Simulation summary

AgAu2BiO (#2) was studied in r2SCAN+rVV10, where its cell volume per atom equals 18 Å³/atom. BiSb2Se5 (#55) (without spin polarization) was studied in r2SCAN+rVV10, where its cell volume per atom equals 29 Å³/atom.